{"formula": "Zn7Ge(SH)16", "sg": "C2, No. 5", "xc": "hybrid DFT (HSE06)", "theoretical band gap [eV]": 3.57}
{"formula": "Li4FeNb3O12", "sg": "R3, No. 146", "xc": "DFT (r2SCAN)", "energy of formation [eV per atom]": -2.45}
{"formula": "Zr2Se", "sg": "Pnnm", "case": "interstitial He", "xc": "DFT (r2SCAN)", "binding energy of one added He atom [eV]": -1.91, "volume that one added He atom takes up [Å³]": 5.7, "change of the cell's net moment with one He atom added [μB]": 0.00}
{"formula": "Sr2AuAs", "sg": "Fm-3m, No. 225", "case": "H_i", "xc": "the study of a defect (r²SCAN+rVV10, against HSE06's band edges)", "defect's formation energy in mid-gap, under the growth that favours it [eV]": 1.42}